Simulation summary

tetragonal BTO (P4mm, no. 99), Cu_Ba defect | HSE06 (remark: By its imaginary polar vibration the perfect crystal would distort at 0 K, and these numbers are for the undistorted form) | (+/0) level relative to the valence band maximum: 0.99 eV | donor ionization energy (+/0): 2.36 eV | acceptor ionization energy (0/−): 2.67 eV | (0/−) level's depth below the conduction band minimum: 0.68 eV